Calculated properties

We ran r2SCAN on Sc2RuB6 (space group Pbam) and found that its L* (CIELAB colour) is 75, its CIELAB a* is 3, its CIE b* is -1 and its CIE 1976 a,b chroma is 3.
We ran r2SCAN on Ba2RhPd3Sb4 (space group P-4m2) and found that its L* (CIELAB colour) is 71, its CIELAB a* is 9, its CIE b* is 12 and its CIE 1976 a,b chroma is 15.
We ran r2SCAN on Ti4Ir2Zn3 (space group C2/m) and found that its L* (CIELAB colour) is 75, its CIELAB a* is 2, its CIE b* is 3 and its CIE 1976 a,b chroma is 4.
When CoAl2Si2 (space group C2/m) is calculated with r2SCAN, the L* (CIELAB colour) is 78, the CIELAB a* is 1, the CIE b* is 1 and the CIE 1976 a,b chroma is 2.
When UCo5 (space group R-3m) is calculated with r2SCAN, the L* (CIELAB colour) is 81, the CIELAB a* is 0.00, the CIE b* is 2 and the CIE 1976 a,b chroma is 2.
When Sc3S4 (space group C2/m) is calculated with r2SCAN, the L* (CIELAB colour) is 47, the CIELAB a* is -1, the CIE b* is -16 and the CIE 1976 a,b chroma is 16.
We ran r2SCAN on PdAg5Au2 (space group Cm) and found that its L* (CIELAB colour) is 85, its CIELAB a* is 0.00, its CIE b* is 11 and its CIE 1976 a,b chroma is 11.
We ran r2SCAN on YRhInGa4 (space group P4/mmm) and found that its L* (CIELAB colour) is 80, its CIELAB a* is -2, its CIE b* is 6 and its CIE 1976 a,b chroma is 6.